When the (110) CuPdV3 surface (I4mm, tetragonal) (6.4 Å thick) is calculated with PBEsol, the work function is 4.74 eV. When Pd_Nb in Cr3Si-type PtNb3 (site fraction 1/24) is calculated with PBEsol+DMFT, the largest lasting magnetic moment of any d shell in the paramagnetic regime is 0.182 μ_B and the instantaneous d-shell moment (maximum over sites) is 1.755 μ_B. When Hf_Nb (6-fold site) in Nb3Si2 (P4/mbm, tetragonal) (site fraction 1/18) is calculated with r2SCAN, the DOS near EF (about ±0.4 eV) is 0.524 states/eV per atom. When LiBaBO3 (P21/c) is calculated with TASK, the computed largest gap near EF is 6.304 eV and the computed energy of the lowest unoccupied state relative to the highest occupied state is 6.304 eV. We ran r²SCAN+rVV10 on LiZrPtGa (F-43m) (remark: doubtful) and found that its direction-averaged hole mass mh (harmonic mean) is 0.720 m₀. When Sn2RhIr3 (Pmn2_1, orthorhombic) is calculated with HSEsol+SOC (remark: doubtful: it includes the strain energy of another functional's geometry), the energy relative to the composition-weighted average of Rh2Sn and Ir2Sn in their Pnma forms is 0.975 meV per atom. We ran HSE06 on SrLa4Pt4 (I4/m) and found that its computed band gap is 0.00 eV. When neutral V_Nb in Al2Pd9Nb (P4/mmm, tetragonal) (supercell of 48 atoms) is calculated with r2SCAN, the average outward movement of the atoms coordinating the defect site is 0.013 angstrom. We ran HSE06 on Mg2CdZnO4 (P4/mmm) and found that its computed largest gap near EF is 2.161 eV and its computed energy of the lowest unoccupied state relative to the highest occupied state is 2.161 eV. We ran LDA on Al3AgSc4 (Pmmm, orthorhombic) and found that its DOS near EF (about ±0.4 eV) is 0.709 states/eV per atom. When Ag2NaAsO4 (I-42m, tetragonal) is calculated with PBEsol, the computed largest gap near EF is 0.399 eV and the computed energy of the lowest unoccupied state relative to the highest occupied state is 0.399 eV. We ran MACE-MPA-0 (machine-learned potential) on a neutral Al-on-Mg antisite (8-fold site) in Mg4Sc5Al (P4/mmm) (40-atom cell, from the pure elements) and found that its formation energy is -1.01 eV. When CuCd2MgO4 (Cmmm, orthorhombic) is calculated with SOGGA, the largest local magnetic moment (spin contribution) is 0.537 μ_B. When the (110) MnTa surface (Pm-3m, cubic) (12.8 Å thick) is calculated with LDA (remark: doubtful: it includes the strain energy of another functional's geometry), the surface energy is 3.31 J/m2. We ran LDA on the (010) Sr2GeNAs surface (P2_1/m, monoclinic) (3.9 Å thick) (remark: doubtful: it includes the strain energy of another functional's geometry) and found that its surface energy is 0.67 J/m2. We ran EAM (force field) on Cu3Ni2Pt (P-6m2, hexagonal) and found that its G_VRH is 50.71 GPa, its Hill-averaged Young's modulus is 135.7 GPa, its elastic tensor component C11 is 232.4 GPa, its elastic tensor component C12 is 132.5 GPa, its elastic tensor component C13 is 76.74 GPa and its elastic tensor component C33 is 229.2 GPa. We ran evGW@r²SCAN on Sr substituting for Ca in CaPdF4 (I4/mcm) (1 in 4) (remark: doubtful) and found that its computed largest gap near EF is 6.265 eV. We ran r²SCAN+D4 on HgBeS2 (R3m, rhombohedral) and found that its direction-averaged hole mass mh (harmonic mean) is 0.411 m₀. We ran PBEsol on the (100) AgAu2SrGe surface (Imm2, orthorhombic) (8.8 Å thick) and found that its work function is 3.76 eV. We ran HSE06 on Ta2VTi2C5 (Cm, monoclinic) and found that its computed band gap is 0.00 eV. When Be_Cu in wurtzite-stannite Cu2MgSiSe4 (site fraction 1/8) is calculated with mBEEF (remark: doubtful: it includes the strain energy of another functional's geometry), the substitution energy E_sub is 1.00 eV. When GaInAu3Sb (P2_1/m, monoclinic) is calculated with MACE-MPA-0 (machine-learned potential), the bulk elastic modulus is 70 GPa. We ran PBEsol on Fe_Pt in CuPtRhNb (I-4m2, tetragonal) (site fraction 1/8) and found that its DOS near EF (about ±0.4 eV) is 0.510 states/eV per atom, its DOS spin polarization near EF is -12.99 %, its total magnetization of the cell is 1.357 μ_B and its largest local magnetic moment (spin contribution) is 1.664 μ_B. We ran r2SCAN on the (110) Bi2OSF2 surface (Pmc2_1, orthorhombic) (3.4 Å thick) and found that its computed band gap is 2.26 eV. We ran r2SCAN on Sb_In in CsCl-type InRh (Pm-3m, cubic) (site fraction 1/16) and found that its DOS near EF (about ±0.4 eV) is 0.544 states/eV per atom. When B substituting for Pt in 1T-PtSe2 (P-3m1) (1 in 9) is calculated with r²SCAN+rVV10, the DOS near EF (about ±0.4 eV) is 0.219 states/eV per atom. When the (111) surface of RuIr3 (Pm-3m) (11.0 Å film) is calculated with LDA, the DOS near EF (about ±0.2 eV) is 1.299 states/eV per atom. We ran r2SCAN on Cu5Pd (Cmmm, orthorhombic) and found that its unit cell dimension a is 3.678 angstrom, its lattice parameter b is 10.78 angstrom, its c-axis length is 3.654 angstrom, its mass density is 9.727 g/cm³, its mean NN distance is 2.533 angstrom and its min. internuclear distance is 2.504 angstrom. When a neutral Ag vacancy (next to 7 Ag and 3 Se) in CsAg3Se2 (C2/m) (36-atom cell) is calculated with HSE06, the computed largest gap near EF is 1.042 eV and the computed energy of the lowest unoccupied state relative to the highest occupied state is 0.000 eV. When Ni_Mn in Heusler AlRh2Mn (site fraction 1/8) is calculated with PBEsol, the DOS near EF (about ±0.4 eV) is 0.597 states/eV per atom, the DOS spin polarization near EF is 58.40 %, the total magnetization of the cell is 30.69 μ_B and the largest local magnetic moment (spin contribution) is 3.468 μ_B. We ran PET-OMAD-S (machine-learned potential) on PbLi2GeCl6 (R3, rhombohedral) and found that its V/N is 23.5 Å3/atom. When the (110) CuAgLa2 surface (Pmc2_1, orthorhombic) (7.3 Å thick) is calculated with r2SCAN, the surface energy is 1.05 J/m2.